polar o-phase (Pca21) ZrO2 (100) film with 6 layers of metal ions and vacuum on both sides, polar axis c, with 1 × (O replaced by 2 F) on each face per 26 Å² cell / r2SCAN+rVV10 (remark: not checked against measurements) / surface stress along the cell's 5.06 Å edge (positive if tensile): -0.03 N/m / surface stress perpendicular to the cell's 5.06 Å edge (positive if tensile): -0.56 N/m / magnitude of the shear surface stress along the cell's 5.06 Å edge: 1.61 N/m
polar o-phase (Pca21) Hf0.5Zr0.5O2 (010) film with 2 layers of metal ions and vacuum on both sides, polar axis c, Hf and Zr in alternate planes, with 2 × (O replaced by 2 F) on each face per 27 Å² cell / r2SCAN+rVV10 (remark: not checked against measurements; it may have no barrier to the lower form; only metastable) / surface stress along the cell's 5.06 Å edge (positive if tensile): -0.68 N/m / surface stress perpendicular to the cell's 5.06 Å edge (positive if tensile): 0.12 N/m / magnitude of the shear surface stress along the cell's 5.06 Å edge: 0.10 N/m